When Sn on In's site next to a vacancy of P in zinc-blende InP (F-43m) (charge 0, atom: Sn with 3 P at 2.60 to 2.64 Å, part of the defect) is calculated with r²SCAN ΔSCF (remark: such values missed their lab check, which had only other elements; one k-point can split like atoms by about 0.3 eV), the Sn 3d binding energy minus that of tin substituting for indium in charge state +1 is -1.24 eV, the initial-state Sn 3d binding-energy shift with respect to the Sn_In defect with charge +1 is -1.23 eV and the Sn 3d XPS shift due to final-state effects (referenced to tin substituting for indium in the +1 charge state) is -0.01 eV.

When a Sn atom (bonded to 4 O at 2.06 to 2.14 Å and 1 Al at 2.66 Å; 1.9 Å from the defect's centre; 2.0 Å into the SnO from the interface) at a regular Sn-Al bond with added H (charge +1; 0.3 Å into the SnO from the interface) in a stack of a-Al2O3/SnO(001) heterostructure is calculated with HSE06 ΔSCF on HSE06+D3(BJ) geometries (remark: atoms' shifts narrowly missed their lab check; one small model of the interface; the passivant doesn't stay bonded at the defect; the named bond stays whole, and another breaks), the change in the same atom's Sn 3d binding energy on introducing the defect is 0.10 eV.

When Sn on Ga's site next to interstitial H in β-Ga2O3 (C2/m) (charge 0, on the Ga site with 6 O at 1.94 to 2.07 Å, atom: Sn with 6 O at 2.02 to 2.12 Å, part of the defect) is calculated with PBEsol ΔSCF on r²SCAN geometries (remark: such values missed their lab check, which had only other elements), the Sn 3d binding energy minus that of tin substituting for gallium in charge state +1 is -0.36 eV.